{"compound": "amorphous InGaZnO4 cooled from the melt at 3 K/ps", "system": "O atom (bonded to 1 In, 1 Ga and 1 Zn; 3.10 Å from the defect) at an O vacancy holding one H (charge -1; as H on metal; the missing O was bonded to 2 In and 1 Zn; nearest metals In at 1.8 Å, In at 1.8 Å, Zn at 2.0 Å, Ga at 3.0 Å and Ga at 3.4 Å)", "method": "r2SCAN", "remark": "such values missed their lab check; a learned potential made the glass; metals trap two of the electrons, and in HSE06 such forms are almost never as stable as charge +1", "quadrupole coupling C_Q of ¹⁷O [MHz]": 4.06, "field-gradient asymmetry η": 0.73}